film of NiAl(110) on SrO-terminated SrTiO3(001) (cubic perovskite structure) by r²SCAN+rVV10 (remark: this method failed a lab check: a work of adhesion's change between two substrates) => work of separation 1.00 J/m², work of adhesion (at most twice the metal's surface energy) 1.00 J/m², contact angle 120 degrees
ZrCl2(0001)/tetragonal GeO2(100) stack by r²SCAN+rVV10 => work of separation 0.29 J/m², shortest distance across 3.10 Å, interface dipole -1.33 eV
TmIn3(110)/Sr2B2O5(001) stack by r²SCAN+rVV10 (remark: this method failed a lab check: work of separation) => work of separation 0.95 J/m²
Nb5Si3(110)/MgF2(100) stack by r²SCAN+rVV10 (remark: this method failed a lab check: work of separation) => work of separation 0.77 J/m²